crystal & space group & case & functional & remark & result & observed \\
\hline
MgCa3Te4 & R-3m & - & r2SCAN+rVV10 & - & volume 30 Å3/atom & - \\
Bi3LiO3SIF & P21/m & - & r2SCAN+rVV10 & - & formation energy -1.5 eV atom⁻¹ & - \\
Au3Ag2K & Cmmm & - & LDA & - & net magnetic moment μ 0.0 μB per atom & - \\
Ga2ZnGeN4 & I-42m & - & HSE06 & - & formation energy -0.4 eV atom⁻¹ & - \\
W3Pd2MgBa6O18 & I4/mmm & - & r2SCAN & - & ρ_calc 7.51 g/cm³; formation energy with respect to competing phases 63 meV/atom; energy of cohesion 5.83 eV atom⁻¹ & - \\
Na5Li(C2O4)3 & P-1 & - & r2SCAN+rVV10 & - & net magnetic moment μ 0.0 μB per atom & - \\
ULuO4 & P4/mmm & - & r2SCAN & - & bulk modulus B0 216 GPa & - \\
VRb3Se4 & Pnma & (001) surface, slab: large & the study of adsorption in HSE06 (starting from r2SCAN+rVV10's structures) & - & hydrogen adsorption energy calculated with the HSE06 hybrid functional 0.02 eV & - \\
L12 Rh3V & - & - & r2SCAN & - & net magnetic moment μ 0.0 μB per atom & - \\
CdLiCsTe2 & Cccm & - & r2SCAN+rVV10 & - & volume 34 Å3/atom & - \\
NiTe & Cmcm & - & r2SCAN & - & ρ_calc 7.93 g/cm³; formation energy with respect to competing phases 72 meV/atom; energy of cohesion 3.59 eV atom⁻¹; DOS at the Fermi level 0.49 per eV per atom & NiTe (NiAs type, P63/mmc): density = 8.37 g/cm³ (X-ray density, X-ray powder diffraction); NiTe (P63/mmc): cohesive energy = 660 kJ/mol, or 3.42 eV per atom (heats of formation) \\
Sc15BaTe16 & P-3m1 & - & r2SCAN+rVV10 & - & net magnetic moment μ 0.0 μB per atom & - \\
AlNi6Fe & Fm-3m & H_i & r2SCAN & - & interstitial hydrogen binding energy 0.06 eV; effective volume of one added hydrogen atom 2.0 Å3; Δμ_tot of the cell upon incorporation of a single H atom -0.47 μ_B; net magnetic moment reduction caused by one added H atom 0.47 μ_B & - \\
TiCu3O4 & C2/m & - & HSE06 & - & computed lowest direct bandgap 2.33 eV & - \\
Mn3FeCo4 & P4/mmm & (103) surface & r2SCAN & - & work function Φ 4.3 eV & - \\
zinc-blende cadmium selenide & F-43m & (110) surface & r2SCAN & - & VBM depth below vacuum 6.0 eV & CdSe (wurtzite, P63mc): ionisation energy = 6.62 eV ((110) face, photothreshold) \\
Al16O23 & P1 & - & r2SCAN+rVV10 & - & ρ_calc 3.82 g/cm³; formation energy with respect to competing phases 88 meV/atom; energy of cohesion 6.44 eV atom⁻¹ & - \\
VTiO4 & P42/m & - & r2SCAN & - & formation energy -2.9 eV atom⁻¹ & - \\
AlAg11GdAs3Se16 & Pm & (10-1) surface & r2SCAN+rVV10 & perhaps lowered by a distortion & γ_surf 0.3 J/m^2 & - \\
Li3Ba5Ag2Te5F5 & P2/c & - & HSE06 & - & formation energy -2.4 eV atom⁻¹ & - \\
VHfO3 & R-3 & (0001) surface & r2SCAN & - & γ_surf 1.2 J/m^2 & - \\
Ba9Na14K4O18 & P-3m1 & - & r2SCAN+rVV10 & - & net magnetic moment μ 0.0 μB per atom & - \\
Ba8Ag2As2Se3S & P-4m2 & (100) surface & r2SCAN & - & γ_surf 0.3 J/m^2 & - \\
Ag2CdGeTe3Se & Cm & - & HSE06 & - & computed bandgap 0.6 eV & - \\